Simulation summary

a-Si₃N₄ with 4.3 F/nm² and 4.3 NH/nm², C atom (bonded to 2 C and N) of intact adsorbed aniline, adsorbed at a surface density of 0.86 × 10¹⁴ per cm² / r2SCAN+rVV10 (remark: one small patch, and a learned potential made the glass; the surface is metastable, as it has a lower form) / bond distance R(C–C) 1.39 Å / C–N bond length 1.44 Å / height h above the top non-H atom of the adsorbate-free slab 0.7 Å
hydroxylated (0001) surface of α-Al₂O₃ with a bridging OH density of 15.3 nm⁻², C atom (in a molecule with no bond to the surface; bonded to 2 C and Si) of intact adsorbed SiPh(OMe)3, adsorbed at a surface density of 0.73 × 10¹⁴ per cm² / r2SCAN+rVV10 / bond distance R(C–C) 1.40 Å / C–Si bond length 1.84 Å / height h above the top non-H atom of the adsorbate-free slab 3.2 Å
ferroelectric orthorhombic HfO₂, C_{O}-C_{O} complex, charge state -1, 4-fold coordinated O site, C1 symmetry / HSE06 at r2SCAN's lattice / carbon–carbon bond distance in the defect centre 1.478 Å